Simulation summary

## 4H-CSi, O_i defect, spin-polarized, total moment 1 μB at charge state -1 and 0 μB at charge state -2, not the lowest-energy structure but a metastable one at charge state -1
DD-r2SCAN results
remark: one charge is never the lowest (negative U)
mass-weighted displacement ΔQ between charge states -1 and -2: 1.46 amu^½ Å
largest atom displacement on changing charge state, -1/-2: 0.22 angstrom

## monoclinic HfO2 (P21/c), interstitial Rh, net spin 1 μB at charge +2 and 0 μB at charge +1
HISS results
mass-weighted displacement ΔQ between charge states +2 and +1: 2.41 amu^½ Å
largest atom displacement on changing charge state, +2/+1: 0.16 angstrom

## β-N4Si3, Si_N–v_N pair, first N site 3-coordinate by Si, mean 1.74 Å, second N site 3-coordinate by Si, mean 1.74 Å, spin-only moments 0 μB (charge -2) and 1 μB (charge -3)
HISS results
mass-weighted displacement ΔQ between charge states -2 and -3: 1.58 amu^½ Å
largest atom displacement on changing charge state, -2/-3: 0.14 angstrom

## α-quartz SiO2 (P3221), S on O's site next to a vacancy of O, net spin 0 μB at charge 0 and 1 μB at charge -1
HISS results
remark: the same atoms are lower as another defect
mass-weighted displacement ΔQ between charge states 0 and -1: 4.49 amu^½ Å
largest atom displacement on changing charge state, 0/-1: 0.42 angstrom

## diamond cubic Si (Fd-3m), C on Si's site next to interstitial H, net spin 1 μB at charge 0 and 0 μB at charge -1
HSE06 results
mass-weighted displacement ΔQ between charge states 0 and -1: 1.35 amu^½ Å
largest atom displacement on changing charge state, 0/-1: 0.18 angstrom

## wurtzite GaN (P6_3mc), Pd_Ga defect, total magnetization (μB): 2 for q = +1, 3 for q = 0
HSE06 results
mass-weighted displacement ΔQ between charge states +1 and 0: 1.31 amu^½ Å
largest atom displacement on changing charge state, +1/0: 0.16 angstrom